Simulation summary

superlattice built from repeated rutile TiO$_{2}$/SnO$_{2}$ (100) bilayers, sublayers of 7 and 1 cation planes, respectively, stress-free P2/m structure by r2SCAN+rVV10 (remark: not checked against measurements; the rutile cell can't hold a distortion that may lower it) -> effective coordination number of Sn 6, largest displacement of Sn from its ideal site 0.00 Å, largest displacement of O from its ideal site 0.11 Å